Calculated properties

Q: What does RPBE//rev-vdW-DF2 give for *CH2CH → *C2H2 + *H on the Co/Si-terminated CoSi2(110) facet (remark: not checked against measurements)?
A: The reaction energy (each species adsorbed separately) is 0.22 eV.